three-step thermal ALD of Rh on the Rh(211) surface with sequential [RhCl(CO)2]2, O2 and H2 exposures, doses: 10 Pa for 2 s then 100 Pa for 10 s then 100 Pa for 10 s, with 5 s purges by a mean-field microkinetic model on rev-vdW-DF2 (worse than guessing on published processes) (remark: this model missed its lab check; every site acts as a step edge in the model; the model has no sink for the precursor's carbon, so any that stays limits growth; self-limited growth) -> net Rh loading per cycle at T = 100 °C 5.1 atoms/nm², net Rh loading per cycle at T = 200 °C 9.4 atoms/nm²